Computed values

Re substituting for Ru at an intrinsic stacking fault (ISF) on (111) in Ru (elemental ruthenium) (Fm3̄m, cubic) (bulk site taken as the zero of energy) was studied in PBEsol on rescaled r2SCAN geometries (VASP) (remark: not checked against measurements), where its site energy ΔE in a hexagonal (ABA) stacking environment, 1.1 Å from the central plane of the planar defect equals -0.037 eV and its E_seg (cubic stacking, 3.2 Å from the fault midplane) equals 0.003 eV. Within r2SCAN, B-doped Si (Fd-3m, 7.7×10²⁰ cm⁻³, 1.56 at.% substitutional B) (periodically repeated neutral dopants, lattice constants fixed at the undoped r2SCAN values, no SOC) (remark: the same calculation in HSE06 missed its lab check) is found to have a calculated hole-induced band gap change in the pristine host (jellium model, equal carrier density) of 0.016 eV, an optical mass of the pristine host at the same hole density with compensating jellium of 0.366 m₀ and an unscreened plasma energy of the pristine host with as many holes and a uniform compensating background charge of 1.71 eV. The vacancy–tin complex (V(Si)–Sn(Si)) in diamond cubic elemental silicon (spin magnetic moments of 2 and 1 μB in charge states 0 and -1, respectively) was studied in HSE06 (remark: it has rearranged away from the named sites; the spin is unsure), where its acceptor level (0/−1) above E_v equals 0.69 eV and its acceptor level (0/−1) below E_c equals 0.45 eV. As substituting for Ga at the (111) coherent twin boundary in GaAs (gallium monoarsenide) (F4̄3m, cubic) (rotation twin boundary, defect charge 0, with respect to the same defect in the bulk) was studied in r2SCAN (VASP) (remark: not checked against measurements), where its relative energy of the site in a hexagonally stacked layer 1.2 Å from the fault centre towards the anion-terminated face equals -0.059 eV, its site energy ΔE in a cubic stacking environment, 2.0 Å from the centre of the planar defect towards the cation-terminated face equals -0.123 eV, its E_site (cubic stacking, 4.5 Å from the fault midplane toward the anion face) equals 0.007 eV and its site energy ΔE in a cubic stacking environment, 5.3 Å from the centre of the planar defect towards the cation-terminated face equals 0.002 eV. Within rev-vdW-DF2, CHCHCHC(C)CH adsorbed on Ni-terminated δ-Ni2Si(100) (axes b < a < c) (remark: this method missed its lab check) is found to have a ΔE_f [CH₄(g)/H₂(g) reference] of 7.75 eV. A top Ga atom (originally bonded to 3 F and 2 O) carrying 2 NMe2 (the surface has 2 F fewer) on fluorine-passivated β-Ga₂O₃(010) with 11.6 fluorine atoms per nm² (1.37 nm² surface cell) was studied in r2SCAN+rVV10 (remark: a state may be metastable; the surface is metastable, as it has a lower form), where its QTAIM charge of the Ga atom equals 1.88 e, its total Bader charge on the ligands equals -0.79 e, its outward movement of the Ga atom equals 0.17 Å, its smallest bond length linking the gallium atom to the surface equals 1.88 Å and its number of surface atoms still bonded to the Ga atom equals 3. atomic chlorine adsorbed as a layer on Mo(111) (surface cell area 1.2 nm²) was studied in rev-vdW-DF2, where its eΦ at an adsorbate coverage of 6.7 per nm² equals 5.09 eV, its Bader net charge per adsorbed species (mean) at 6.7/nm² equals -0.58 e, its eΦ at an adsorbate coverage of 7.5 per nm² equals 5.42 eV, its Bader net charge per adsorbed species (mean) at 7.5/nm² equals -0.55 e, its eΦ at an adsorbate coverage of 9.2 per nm² equals 5.65 eV and its Bader net charge per adsorbed species (mean) at 9.2/nm² equals -0.52 e. Within HISS, oxygen vacancy near the a-HfO₂/a-InGaZn₄O₇ interface (layer: amorphous InGaZn₄O₇, distance from interface 2: 0.1 Å, bonded atoms: 2 Hf + 1 Zn) (remark: one site in one model; shallow levels aren't counted; a lower structure may be missing) is found to have an equilibrium charge state over the entire bandgap of amorphous InGaZn₄O₇ of 2 e. An H atom (of a hydroxyl; nearest O at 0.967 and 2.73 Å; its O has Ga at 1.92 Å (which has 4 O), Ga at 1.96 Å (4 O)) at an O vacancy holding two H (charge +2; as one H on metal and a hydroxyl; the missing O was bonded to 2 In and 1 Ga; nearest metals Ga at 1.7 Å, In at 2.0 Å, In at 2.4 Å, Ga at 3.3 Å and Zn at 3.8 Å) in low-density amorphous InGaZnO₄ (4.75 g/cm³) was studied in HSE06 on r2SCAN geometries (remark: such values missed their lab check, which had only other elements; a learned potential made the glass), where its electric quadrupole coupling constant C_Q of the ²H nucleus equals 0.298 MHz and its quadrupolar asymmetry parameter η_Q equals 0.10. the aqueous cleavage of the Si-Si bond of Si(SiH3)2(OH)-SiH3 (a cluster model of silicon) by F⁻ (3 further explicit waters, etchant at 1 mol/L, associative path) was studied in r2SCAN-D4/SMD//B3LYP-D4 (remark: this method missed its lab check), where its ΔG(separated reactants → reactant complex) at 25 °C equals 13.1 kJ/mol, its ΔG_TS1 relative to the sum of the isolated reactants (Si–F bond making, T = 25 °C) equals 45.2 kJ/mol, its free energy of the adduct intermediate relative to the isolated reactants at 25 °C equals 42.8 kJ/mol, its free-energy change at 25 °C on going from the separated reactants to the second transition state (in which Si–Si breaks and H is transferred) equals 71.6 kJ/mol and its product-complex free energy at 25 °C, referenced to the free reactants equals -49.2 kJ/mol. HfO₂:(Gd,Ta) in the polar Pca2₁ phase, on 6.25% and 6.25% of cation sites respectively (stress-free cell, one SQS of composition Hf₂₈Gd₂Ta₂O₆₄, uniform +P to -P reversal, polar ↔ spacer layers) was studied in LDA (remark: not checked against measurements), where its end-point energy difference of the switching path (final minus initial) at fixed dopant arrangement equals -1.9 meV per formula unit and its spontaneous polarization P_s (half the switched charge along c) equals 56.3 μC/cm2. the isolated neutral Fe–Tl diatomic system (lowest electronic state found, head-on collision, vs. center-of-mass energy) was studied in scalar-relativistic r2SCAN (remark: not checked against measurements), where its distance of closest approach at 300 eV equals 0.888 Å, its distance of closest approach at 1000 eV equals 0.658 Å and its distance of closest approach at 3000 eV equals 0.4793 Å. AuAl (P21/m) was studied in r2SCAN + SOC + Boltzmann transport (remark: the same calculation in r2SCAN missed its lab check), where its phonon-limited electrical resistivity along the a axis at 373 K, ρ_xx equals 27.1 μΩ-cm, its phonon-limited resistivity at 373 K, yy component, along b equals 21.3 μΩ-cm, its electron–phonon-limited resistivity ρ_zz(373 K) equals 11.7 μΩ-cm, its xz element of the intrinsic (phonon) resistivity tensor at 373 K equals 0.987 μΩ-cm and its ρ_ph,avg at 373 K (average over directions) equals 17.7 μΩ-cm. HfI4 adsorbed on a full inhibitor layer of acetic acid (bound by AcOH + OH* → C2H3O2* + H2O; 3.4 per nm²), less one molecule per cell, on amorphous SiO₂ surface bearing 4.1 OH groups per nm² (1.45 nm² supercell, gas pressure 10 Pa) was studied in transition-state theory on rev-vdW-DF2//r2SCAN+rVV10 (remark: not checked against measurements; one patch of a glass that a learned potential made; the slab has a lower form; with estimated vibrations), where its log10 of the equilibrium fractional coverage of the molecular (non-dissociated) precursor state at 250 °C, ignoring its reactions equals -3.2. Within rev-vdW-DF2//r2SCAN+rVV10, the reaction HCl(g) → HCl(surface, split or whole) on HCl/a-HfO₂ (coverage 10.0 nm⁻², clean starting surface) (1.20 nm² surface cell) (remark: not checked against measurements; a rebuilt layer, which a real surface needn't reach; one patch of a glass that a learned potential made) is found to have an avg. reaction energy, zero to current coverage of -1.01 eV and an average reaction energy from 7.5 per nm² to this coverage of -0.46 eV. The reaction B-O + NH3 → B-NH2 + H-O of one molecule with one B-O bond in B/P co-doped amorphous silica (3 B and 2 P per 14 Si, Si₂₈B₆P₄O₇₅ supercell) (mean from a sample of 3 typical bonds) was studied in PBE0-D3(BJ) on r2SCAN+rVV10 geometries (remark: barely checked against measurements; the glass is a bond-switching model; probably about 0.2 eV too low, to judge by coupled cluster on molecules; at some sites it includes the molecule's move from another atom, where it may react more easily), where its E_a (from the molecule's lowest state next to the bond) equals 1.75 eV.